First-principles data

SevenNet-l3i5 (machine-learned potential) run on Ni2RhSc3 (P4/mmm) finished: shear modulus (Hill average) = 31.86 GPa, Young's modulus (Hill average) = 87.93 GPa, elastic constant C11 = 171.9 GPa, elastic constant C12 = 99.80 GPa, elastic constant C13 = 98.21 GPa, elastic constant C33 = 162.8 GPa